Simulation summary

CdSn4Te5 [I4] was studied in GGA-PBEsol, where its elastic constant C33 equals 122.2 GPa, its elastic constant C44 equals 14.15 GPa, its Poisson's ratio (Voigt–Reuss–Hill average) equals 0.284, its polycrystalline longitudinal elastic wave velocity v_l equals 3.464 km s⁻¹, its S-wave velocity of the polycrystalline material equals 1.901 km s⁻¹ and its Debye characteristic temperature from elastic data equals 202.7 K.

Within r²SCAN, VNi3 [P6_3/mmc] is found to have an elastic constant C33 of 432.8 GPa, an elastic constant C44 of 72.94 GPa, a Poisson's ratio (Voigt–Reuss–Hill average) of 0.310, a polycrystalline longitudinal elastic wave velocity v_l of 6.604 km s⁻¹, a S-wave velocity of the polycrystalline material of 3.463 km s⁻¹ and a Debye characteristic temperature from elastic data of 520.6 K.

Within GGA-PBEsol, ZrNiAuAl [P-3m1] is found to have an elastic constant C33 of 261.6 GPa, an elastic constant C44 of 66.12 GPa, a Poisson's ratio (Voigt–Reuss–Hill average) of 0.307, a polycrystalline longitudinal elastic wave velocity v_l of 5.105 km s⁻¹, a S-wave velocity of the polycrystalline material of 2.691 km s⁻¹ and a Debye characteristic temperature from elastic data of 353.9 K.

Within rVV10, CrSeBr [P3m1] is found to have an elastic constant C33 of 35.16 GPa, an elastic constant C44 of 8.10 GPa, a largest local spin magnetic moment μ_spin of 3.013 Bohr magnetons, a magnetocrystalline anisotropy energy (MAE, easy axis positive) of -0.012 meV per atom, a magnetocrystalline anisotropy energy density (positive for an easy axis) of -0.081 MJ/m³ and an orbital part of the moment on the most strongly magnetic element of 0.003 Bohr magnetons.

ZrAu2Al2 [P4/nmm] was studied in GGA-PBEsol, where its elastic constant C33 equals 185.7 GPa, its elastic constant C44 equals 49.47 GPa, its Poisson's ratio (Voigt–Reuss–Hill average) equals 0.373, its polycrystalline longitudinal elastic wave velocity v_l equals 4.335 km s⁻¹, its S-wave velocity of the polycrystalline material equals 1.949 km s⁻¹ and its Debye characteristic temperature from elastic data equals 250.3 K.

Sc2AsPO6 [R3m] was studied in r²SCAN, where its elastic constant C33 equals 88.99 GPa, its elastic constant C44 equals 23.64 GPa, its E_mix (ref. ScAsO3 and ScPO3, both R3m) equals 4.449 meV per atom, its Poisson's ratio (Voigt–Reuss–Hill average) equals 0.357, its polycrystalline longitudinal elastic wave velocity v_l equals 6.317 km s⁻¹ and its S-wave velocity of the polycrystalline material equals 2.975 km s⁻¹.

Rb2PBr5 [I4mm] was studied in GGA-PBEsol, where its elastic constant C33 equals 18.32 GPa, its elastic constant C44 equals 8.32 GPa, its Poisson's ratio (Voigt–Reuss–Hill average) equals 0.261, its polycrystalline longitudinal elastic wave velocity v_l equals 2.384 km s⁻¹, its S-wave velocity of the polycrystalline material equals 1.356 km s⁻¹ and its Debye characteristic temperature from elastic data equals 137.9 K.

Within GGA-PBEsol, Nb5WMn4 [P4/mmm] is found to have an elastic constant C33 of 422.9 GPa, an elastic constant C44 of 56.45 GPa, a Poisson's ratio (Voigt–Reuss–Hill average) of 0.346, a polycrystalline longitudinal elastic wave velocity v_l of 5.892 km s⁻¹, a S-wave velocity of the polycrystalline material of 2.858 km s⁻¹ and a Debye characteristic temperature from elastic data of 392.4 K.